When Cd2Zn2Se3Te (Pm) is calculated with PET-OMAD-S (machine-learned potential), the bulk modulus is 52 GPa. We ran PET-MAD-S 1.6 (machine-learned potential) on Ga₅Sb₃Te₃ (#25) and found that its bulk modulus is 36 GPa. When MgYPdRh (#216) is calculated with PET-OMAD-S (machine-learned potential), the bulk modulus is 106 GPa. We ran DFT (PBEsol) on MgPt6Zn (Fm-3m) and found that its bulk modulus is 229 GPa. When CsRbK₂BeAs₂ (#160) is calculated with PET-MAD-S 1.6 (machine-learned potential), the bulk modulus is 16 GPa. We ran PET-OMat-S (machine-learned potential) on Ti₆Si₂P (#189) and found that its bulk modulus is 148 GPa. We ran SevenNet-0 (machine-learned potential) on TlGa₃Al₂Sb₆ (#156) and found that its bulk modulus is 42 GPa. When NbW₃ (#225) is calculated with DFT (LDA), the bulk modulus is 300 GPa.